According to r2SCAN+rVV10, Al-doped monoclinic ZrO2 (P21/c) with Al on 12.5% of cation sites and charge-compensating vacancies on 3.12% of O sites (coherent with the (001) plane of the polar phase at +2% biaxial strain, in its own most stable orientation, one SQS supercell (Zr28Al4O62)) (remark: not checked against measurements) has a smallest of the three pseudocubic lattice parameters of 5.084 Å, an intermediate axis length of the pseudocubic unit cell of 5.127 Å and a largest pseudocubic lattice parameter of 5.348 Å.
According to r2SCAN+rVV10, Pca2₁ HfO2 with 6.25% Sc on cation sites, compensated by vacancies on 1.56% of O sites (coherent with the (001) plane of the polar phase at +3% biaxial strain, in its own most stable orientation, one SQS supercell (Hf30Sc2O63)) (remark: not checked against measurements) has a smallest of the three pseudocubic lattice parameters of 4.932 Å, an intermediate axis length of the pseudocubic unit cell of 5.169 Å and a largest pseudocubic lattice parameter of 5.381 Å.
According to GGA-PBEsol, Tm-doped monoclinic Hf0.5Zr0.5O2 (P21/c) with Tm on 12.5% of cation sites and charge-compensating vacancies on 3.12% of O sites (zero pressure, one Hf14Zr14Tm4O62 SQS) (remark: not checked against measurements) has a smallest of the three pseudocubic lattice parameters of 5.155 Å, an intermediate axis length of the pseudocubic unit cell of 5.204 Å and a largest pseudocubic lattice parameter of 5.308 Å.
According to r²SCAN, tetragonal (P42/nmc) ZrO2 with Nd on 6.25% of the cation sites and compensating vacancies on 1.56% of the O sites (clamped to the polar phase's (111) plane at -2% biaxial strain, in its own lowest orientation, one quasi-random Zr30Nd2O63 cell) (remark: not checked against measurements; the tetragonal cell is distorted, and is tetragonal only on average) has a smallest of the three pseudocubic lattice parameters of 5.104 Å, an intermediate axis length of the pseudocubic unit cell of 5.139 Å and a largest pseudocubic lattice parameter of 5.207 Å.